Calculated properties

With r2SCAN meta-GGA, we obtain for InNa₃O₈V₂ in C2/m an energy gain on self-trapping of an excess electron of 0.69 eV and an energy of the self-trapped electron level below the conduction band edge of 1.79 eV.